Compound & Symmetry & Method & Remark & Mixing energy relative to TiAu$_{3}$ and TiAg$_{3}$ in the I4/mmm structure [meV/atom] \\
\hline
TiAg2Au & Fmmm & BEEF-vdW & doubtful: the cell and its end members may not have kept one structure & -14.09 \\